At the rev-vdW-DF2 level, Al(CH3CH(CH2)CH3)(iPr-amd) adsorbed on Al/Ni-terminated NiAl(110) (iPr-amd: N,N'-diisopropylacetamidinate) shows a shortest Al–Ni bond length between adsorbate and surface of 2.38 angstrom, a d_min(Al_ads-Al_surf) of 2.95 angstrom, a shortest N–Al bond length between adsorbate and surface of 2.18 angstrom, a r_max(Al–C), adsorbate-internal bonds of 2.46 angstrom, a length of the longest C-C bond within the adsorbed species of 1.53 angstrom and a r_max(Al–N), adsorbate-internal bonds of 2.04 angstrom.